Simulation summary

Task: estimate the r2SCAN shifted to the HSE06 gap result for CaReN<sub>3</sub> (calcium rhenium nitride) (No. 15).
Answer: refractive index at 589 nm (at 6° from a) 2.67, refractive index at 589 nm (along b) 2.68 and refractive index at 589 nm (nearly perpendicular to the ab plane) 2.92

Q: What does r2SCAN+U+rVV10 shifted to the HSE06 gap give for TlCdCoCl<sub>5</sub> (thallium cadmium cobalt chloride) (No. 15)?
A: The refractive index at 589 nm (at 24° from a) is 1.88, the refractive index at 589 nm (at 46° from c) is 1.90 and the refractive index at 589 nm (along b) is 1.91.

Task: estimate the r2SCAN shifted to the HSE06 gap result for LiC<sub>2</sub>O<sub>2</sub> (No. 12).
Answer: refractive index at 589 nm (at 22° from c) 1.48, refractive index at 589 nm (along b) 2.02 and refractive index at 589 nm (at 34° from a) 2.03

Task: estimate the r2SCAN shifted to the HSE06 gap result for K<sub>2</sub>LiRuF<sub>6</sub> (potassium lithium ruthenium fluoride) (No. 139).
Answer: refractive index at 589 nm (across c) 1.56 and refractive index at 589 nm (along c) 1.54

Q: What does r2SCAN+rVV10 shifted to the HSE06 gap give for VP<sub>2</sub>H<sub>8</sub>Br<sub>6</sub> (No. 87)?
A: The refractive index at 589 nm (across c) is 2.25 and the refractive index at 589 nm (along c) is 2.91.

Task: estimate the r2SCAN+rVV10 shifted to the HSE06 gap result for C<sub>12</sub>H<sub>30</sub>O<sub>24</sub>Sm<sub>2</sub> (No. 2).
Answer: refractive index at 589 nm (at 29° from b) 1.54, refractive index at 589 nm (at 41° from c) 1.59 and refractive index at 589 nm (at 37° from a) 1.70

Task: estimate the r2SCAN shifted to the HSE06 gap result for alpha-B.
Answer: refractive index at 589 nm (across c) 3.26 and refractive index at 589 nm (along c) 2.82
In the lab, B (phase not stated) shows a refractive index of 3.4.

Q: What does r2SCAN+rVV10 shifted to the HSE06 gap give for Cs2Ag2PaTe4 (C2/m)?
A: The refractive index at 589 nm (perpendicular to the ab plane) is 2.70, the refractive index at 589 nm (at 3° from b) is 2.98 and the refractive index at 589 nm (at 3° from a) is 3.12.

Q: What does r2SCAN shifted to the HSE06 gap give for Ag2TeO4 (C2/c)?
A: The refractive index at 589 nm (along b) is 2.29, the refractive index at 589 nm (along c) is 2.29 and the refractive index at 589 nm (along a) is 2.36.

Task: estimate the r2SCAN shifted to the HSE06 gap result for PbO<sub>2</sub> (lead oxide) (No. 12).
Answer: refractive index at 589 nm (nearly perpendicular to the ab plane) 2.34, refractive index at 589 nm (at 7° from a) 2.58 and refractive index at 589 nm (along b) 2.70
Experiment gives PbO2 (plattnerite, P42/mnm) a refractive index of 2.3 (in the basal plane).

Q: What does r2SCAN+rVV10 shifted to the HSE06 gap give for C<sub>24</sub>H<sub>36</sub>CoN<sub>2</sub>O<sub>8</sub> (No. 1)?
A: The refractive index at 589 nm (at 4° from b) is 1.55, the refractive index at 589 nm (at 40° from a) is 1.60 and the refractive index at 589 nm (at 37° from c) is 1.61.

Q: What does r2SCAN+rVV10 shifted to the HSE06 gap give for HfRb<sub>2</sub>Cl<sub>4</sub>F<sub>2</sub> (No. 12)?
A: The refractive index at 589 nm (at 49° from c) is 1.64, the refractive index at 589 nm (at 38° from a) is 1.73 and the refractive index at 589 nm (along b) is 1.74.